half-Heusler ZrNiSn | PBEsol | incompressibility 135 GPa
BaBe2ZnB2O6F2 (P-3) | HSE06+BSE | Eb (lowest direct exciton) 1.469 eV | n(589 nm) with excitonic effects 1.723
cubic Au2Pb (Fd-3m), (001) biaxial strain, ε = -1% | HSE06 | calculated band gap 0.00 eV; vs experiment: unstrained Au2Pb (Fd-3m): band gap = 0 eV (a metal, no gap)
Mn6Fe3Co2Ni (Cm), +1% biaxial strain in the (001) plane | HSEsol | calculated band gap 0.00 eV
orthorhombic Bi2TeO6 (Aea2) | DSH | calculated Eg (direct) 3.392 eV | median photon energy of the optical transitions 8.972 eV
rhombohedral TaMoSi2 (R-3m) | r²SCAN+SOC (remark: doubtful: it includes the strain energy of another functional's geometry) | formation energy per atom 0.14 eV per atom
monoclinic Mo5Cr (C2/m) | MACE-MPA-0 (machine-learned potential) (remark: without LO-TO splitting) | highest phonon wavenumber at q = 0 (without LO–TO splitting) 253 cm^-1
Cu4AuIn (C2/m) | MACE-MPA-0 (machine-learned potential) | atomic volume 14.6 Å³ per atom
rhombohedral CsYS2 (R-3m) | HSE06 | calculated Eg (direct) 3.706 eV | orientationally averaged effective hole mass (harmonic average) 0.586 m0
trigonal PdNi4Cu4In3 (P3m1), pressure: 9 GPa | HSE06 | atomic volume 13.0 Å³ per atom
CH7Ga3O (P-1), at 1.5 GPa | r²SCAN+D3(BJ) | wavenumber of the lowest-lying optical phonon at the Brillouin zone centre (negative if imaginary) 33.07 cm^-1
tetragonal FeNi4Zn3 (P4/mmm), (001) biaxial strain, ε = +1% | BEEF-vdW | total magnetic moment per atom 0.44 μB/atom
Mn2Zr2CSn2 (I4/mmm) | MS0 | total magnetic moment per atom 0.93 μB/atom
CrOCl, 2D form, εyy = +1%, other strain components zero, y in-plane and ⊥ shortest lattice vector | PBEsol+U | electron affinity (EA) 5.16 eV
tetragonal CaPdCuGa2 (I-4m2) | r2SCAN | formation energy per atom -0.53 eV per atom
rhombohedral As2Ga2S3Te3 (R3m) | r²SCAN+rVV10 | calculated band gap 0.00 eV